Simulation summary

- H/Ge(111) at a coverage of one H on every top-layer Ge atom, etch step Br2(g) → Br (on a further Ge) + Br (on a further Ge), with the surface's Ge-Ge and Ge-Ge parted, and Ge-H formed (the first reaction of Br2 near the Ge-Ge back bond of (*Ge)GeBr3), computational cell spanning 1.25 nm² in the surface plane: RPBE//r²SCAN+rVV10 (remark: r2SCAN+rVV10 missed its lab check on barriers; a lower path may exist; another bond may react more easily) activation energy from the adsorbed state 0.71 eV, transition-state energy minus the sum of the isolated reactant energies 0.96 eV, energy barrier for the reverse reaction 0.68 eV, effective activation energy Ea,eff (greatest rise from any state to any later state) 0.96 eV
- unsaturated Ga bond with As_2O back-bonds near the interface of Al2O3 on cation-terminated In0.5Ga0.5As(001), 0.5 Å into the In0.5Ga0.5As from interface 2, the lower cation-terminated (001) face of In0.5Ga0.5As against Al2O3, total charge 0, reaction: Ga-Cl + H2O → Ga-OH + HCl: HSE06 + transition-state theory with a kT/h prefactor (remark: one path at one site in one model; not checked against measurements) log10(kf/s⁻¹) with zero-point energy correction at 125 °C -6.8, log10(kf/s⁻¹) with zero-point energy correction at 400 °C 1.5